Task: estimate the r2SCAN+rVV10 result for an inhibitor layer of iodoethane (bound by EtI → C2H5* + I*) on amorphous HfO₂ surface with an OH density of 6.7 nm⁻² (1.19 nm² supercell, coverage of 0.8 molecules/nm²) (remark: one patch of a glass that a learned potential made).
Answer: absolute energy of the slab's highest occupied level (vs. vacuum) -5.60 eV and energy of the slab's lowest empty electronic level with the vacuum level at zero -1.94 eV

Q: What does r2SCAN+rVV10 give for the etch step (*Si)GeF3 → *SiF + GeF2(g) (GeF2 leaving) on H-terminated Si(111) (one H per surface Si atom) (cell area 1.15 nm²) (remark: its k-points omit Γ, so the gap may be too wide)?
A: The highest occupied orbital energy of the initial slab on the absolute vacuum scale is -5.98 eV and the pre-reaction lowest unoccupied energy level of the slab with respect to vacuum is -4.55 eV.

Task: estimate the r2SCAN+rVV10 result for the etch step (*CH2)SiF2(CH3) + HF(g) → *CH3 + SiF3(CH3)(g) (HF breaking the last Si-C back bond) on single-silanol-terminated (101) surface of α-cristobalite SiO₂ with a hydroxyl density of 4.9 nm⁻² (cell area 1.63 nm²).
Answer: highest occupied orbital energy of the initial slab on the absolute vacuum scale -8.06 eV, pre-reaction lowest unoccupied energy level of the slab with respect to vacuum -1.51 eV, change in the slab's outward dipole per simulation cell on going from the unreacted surface to the saddle point -0.23 e Å and Hirshfeld charge of the reacting C in the TS -0.21 e

Q: What does r2SCAN+rVV10 give for the etch step (*N)2(*NH)HfF + HF(g) → (*N)2HfF2···*NH2 (HF adding across the Hf-N back bond (to *NH); Hf in place of the reacting Si atom; the site also has a dative bond to *NH) on NH₂/NH-terminated β-Si₃N₄(0001) (6.0 NH₂/nm², 6.0 NH/nm²) (cell area 1.50 nm²)?
A: The highest occupied orbital energy of the initial slab on the absolute vacuum scale is -4.55 eV, the pre-reaction lowest unoccupied energy level of the slab with respect to vacuum is -0.70 eV and the change in the slab's outward dipole per simulation cell on going from the unreacted surface to the saddle point is -0.11 e Å.

Q: What does HSE06//r2SCAN+rVV10 give for germanium (100) surface, initially bare with p(2×2) buckled dimers, after adsorption of 6.3 × 10¹⁴ HCl molecules/cm² (1.28 nm² supercell) (remark: a rebuilt layer, which a real surface needn't reach; r2SCAN+rVV10 missed its lab check on level shifts)?
A: The E_HOMO of the slab (vs. vacuum level) is -6.34 eV and the lowest empty electronic level of the slab, measured from vacuum is -4.42 eV.

Q: What does r2SCAN+rVV10 give for hydroxylated α-Al₂O₃(0001) (15.3 μ-OH nm⁻²) after adsorbing 0.7 HF nm⁻² (1.37 nm² supercell) (remark: a rebuilt layer, which a real surface needn't reach)?
A: The E_HOMO of the slab (vs. vacuum level) is -5.65 eV and the lowest empty electronic level of the slab, measured from vacuum is -0.60 eV.